Simulation summary

| formula | space group | system | functional | remark | relaxation volume (charge +1, Fermi level at the valence band top) [Å³] | relaxation volume (charge +1, Fermi level at the conduction band bottom) [Å³] | slope of the formation energy with tensile biaxial strain in the (001) plane (charge +1, Fermi level at the valence band top) [meV/%] | slope of the formation energy with tensile strain under uniaxial stress along [100] (charge +1, Fermi level at the valence band top, minimum over orientations) [meV/%] | slope of the formation energy with tensile strain under uniaxial stress along [100] (charge +1, Fermi level at the valence band top, maximum over orientations) [meV/%] |
|---|---|---|---|---|---|---|---|---|---|
| 4H-SiC | P63mc | Mg on Si's site next to P on C's site, in its lowest form at each charge | DFT-HSE06 | the spin is unsure; not checked against measurements | 17.0 | 17.4 | -569 | -231 | -214 |